Computed values

Calculations on GaAlAs2 (P-4m2) with Mg on 6.25% of the Al sites (6.8×10²⁰ cm⁻³) (ordered alloy, periodic array of neutral dopants, at the undoped r2SCAN lattice, no spin-orbit coupling) with HSE06 on r²SCAN geometries (remark: this method missed its lab check) yield a Moss–Burstein shift from rigid-band doping of the pure host to the same hole concentration of 0.254 eV, a conductivity effective mass of the undoped host with the same number of holes in the rigid-band model of 0.470 m0 and a ħω_p (unscreened, undoped host in the RBA, equal hole density) of 1.42 eV.
Calculations on an isolated Al adatom on Rh(111) under 1.5% biaxial compressive strain with RPBE (remark: not checked against measurements) yield a surface migration energy by the hopping mechanism, easiest direction of 0.168 eV.
Calculations on Sb on La's site in hexagonal La2O3 [P-3m1] (net spin 0 μB at charge +2 and 1 μB at charge +1, in a metastable form at charge +2) with HISS (remark: one charge is never the lowest (negative U); from an extrapolated curve; such barriers missed their lab check, and real ones can be far lower) yield a classical electron trapping barrier from configuration-coordinate potential energy curves, defect charge +2 before capture of 0.32 eV.
Calculations on a Ga atom (bonded to 5 O at 1.87 to 2.09 Å) in amorphous In-Ga oxide (In:Ga = 1:2) (defect-free, quenched sample 4) with r²SCAN with semicore states (remark: such values missed their lab check; a learned potential made the glass) yield a ⁷¹Ga C_Q of 10.3 MHz.
Calculations on the splitting of surface-bound SiH₃N(C(CH₃)(NCH(CH₃)₂))(CH(CH₃)₂) into surface-bound SiH₃ and N,N'-diisopropylacetamidinate fragments on the Si-terminated (111) face of NiSi₂ (iPr-amd: N,N'-diisopropylacetamidinate) with rev-vdW-DF2 (remark: this method missed its lab check; a lower, chelated state may have been missed) yield an activation energy from the adsorbed reactant of 0.34 eV.
With DFT (r2SCAN), we obtain for C on the N sublattice at the Σ5 symmetric tilt grain boundary with (210) boundary plane and [001] tilt axis in rock-salt TiN (1 solute atom per 0.80 nm²) (remark: not checked against measurements) a Rice-Wang strengthening energy per solute atom (positive = strengthening, negative = embrittling), solute in its most stable site on either fracture surface of -0.09 eV, a change in work of separation per unit area (solute at its most stable site on either fracture surface) of -0.02 J m-2 and a surface segregation energy from a substitutional site in bulk TiN, solute at its most stable site on either fracture surface (negative if bound) of -0.16 eV.
Calculations on an As interstitial defect in wurtzite ZnO [P6₃mc] (+3 charge state, excluding phonon scattering by free carriers, isotropic average) with r²SCAN + T-matrix and Boltzmann transport (remark: this method missed its lab check on dopants that give free carriers; the defect's scattering is probably a little low; its structure depends on the supercell's size) yield a 300 K lattice thermal conductivity at a defect density of 1E17 cm-3 of 47.9 W/(m·K), a κ_lat(300 K) at a defect concentration of 1×10¹⁸ cm⁻³ of 46.8 W/(m·K), a lattice thermal conductivity at 300 K for a defect concentration of 1 × 10¹⁹ cm⁻³ of 39.7 W/(m·K), a lattice heat conductivity for 1 × 10²⁰ defects per cubic centimetre at 300 K of 20.5 W/(m·K) and a lattice part of the thermal conductivity at 300 K with 1 × 10²¹ defects per cm³ of 6.90 W/(m·K).
Calculations on substitutional Sc on the Si site in 4H-SiC (4H polytype, charge 0, spin 1/2, on the quasi-cubic site of Si, about Cs symmetry, nucleus: Si with 4 C at 1.86 to 1.89 Å, 4.5 Å from the atom with the most spin, mean of 2 alike) with r²SCAN on HSE06 geometries (remark: rough, as it's sensitive to the k-mesh; the isotropic part lacks core polarization) yield an isotropic HFCC of ²⁹Si of 0.71 MHz and an anisotropic part b of the silicon-29 hyperfine interaction (where A∥ = a + 2b) of -2.42 MHz.
Calculations on the complex formed by a N monovacancy and substitutional Zr on the Al site in wurtzite AlN (charge 0, spin 1, about Cs symmetry, nucleus: N with 4 Al at 1.87 to 1.91 Å, 3.56 Å from the atom with the most spin, mean of 2 alike) with hybrid DFT (HSE06) (remark: the sign means little, as η is near 1) yield a ¹⁴N nuclear quadrupole coupling constant of -0.15 MHz and an asymmetry parameter η of 0.98.
With DFT (r2SCAN), we obtain for an Sb atom inserted into amorphous Ru₅₀Ta₅₀ (seeded in the largest open-volume sites and relaxed, site-averaged) (remark: a learned potential made the glass) a q_Bader(Sb) at the energy minimum of -0.26 e, a Bader atomic volume of Sb in the relaxed resting position of 19.6 Å^3, an on-site magnetic moment of antimony in its relaxed configuration of 0 Bohr magnetons and a distance from Sb to its nearest neighbor at rest of 2.63 angstrom.
Calculations on an O atom (of a hydroxyl; neighbours Ga at 1.93 Å (which has 5 O), In at 2.23 Å (6 O); H at 0.987 Å; 0.99 Å from the defect) at interstitial H (charge +1; as a hydroxyl; nearest metals Ga at 2.4 Å, In at 2.6 Å, Ga at 2.7 Å, Ga at 3.1 Å and Ga at 3.2 Å) in amorphous In-Ga-Zn oxide (In:Ga:Zn = 3:2:1) (1 eV broadening, energy scale calibrated to ZnO's measured peak) with LAK with a full core hole on r²SCAN geometries (remark: not checked against measurements; a learned potential made the glass; includes a lasting rearrangement of the glass) yield a peak absorption cross section at the oxygen K edge (1st peak out of 3) of 1.12 Mb, a maximum cross-section σ_max of O K-edge absorption peak 2 of 3 of 1.24 Mb and an O K-edge XANES intensity at the top of peak 3 of 3 (as a cross section) of 0.39 Mb.
With PW6B95-D3(BJ)//ωB97X-D3(BJ), we obtain for the reactant complex of the gas-phase protolysis WO2Cl2 + CH3CH(CH3)OH → WO2(CH3CH(CH3)O)Cl + HCl (singlet) (remark: not checked against measurements) an enthalpy relative to the separated reactants at 298 K of -56.1 kJ/mol.